Computed values

## Al4NbY in F-43m, no. 216
r²SCAN results
wavelength of the reflectance dip: 460 nm
reflectance at the local minimum of the reflection spectrum: 54 %

## Ba3Cl4F4Pb in P4mm, no. 99
r²SCAN results
hole effective mass mh* in the (001) plane: 2.6 m₀

## CaRh3Si2 in P6/mmm
r²SCAN results
zz component of the Ca electric-field-gradient tensor in its principal axis system: 1.62 ×10²¹ V/m²
quadrupole asymmetry parameter for calcium: 0.00
Ca quadrupolar coupling constant CQ (absolute value): 1.60 MHz
maximum calcium nuclear quadrupole resonance (NQR) frequency: 0.342 MHz
zz component of the Rh electric-field-gradient tensor in its principal axis system: 6.48 ×10²¹ V/m²
quadrupole asymmetry parameter for rhodium: 0.12

## Cl6Li4Zn in Cc, no. 9
r²SCAN results
volume: 22 Å^3/atom

## Hf3Ru3Ge2Si in P-62m
r²SCAN results
Ru quadrupolar coupling constant CQ (absolute value): 18.7 MHz
maximum ruthenium nuclear quadrupole resonance (NQR) frequency: 5.36 MHz
zz component of the Ge electric-field-gradient tensor in its principal axis system: -2.33 ×10²¹ V/m²
quadrupole asymmetry parameter for germanium: 0.00
Ge quadrupolar coupling constant CQ (absolute value): 11.1 MHz
maximum germanium nuclear quadrupole resonance (NQR) frequency: 1.84 MHz

## Ca2PdSn8 in P4/mmm, no. 123
r²SCAN results
calculated Eg: 0.0 eV

## K4Ba2SnP4 in Cc
r2SCAN+rVV10 results
effective mass of holes at 25° to the ab-plane normal: 1.6 m₀
hole mass along an axis tilted 11° from [10−1]: 6.2 m₀
m*h,b: 7.7 m₀

## Tl3NdSm2S6 in C2/m
r2SCAN+rVV10 results
remark: 4f levels left out
convex hull distance ΔE_hull: 0.0 meV/atom
mass density: 6.38 g/cm3
ΔEf with SOC: -1.662 eV/atom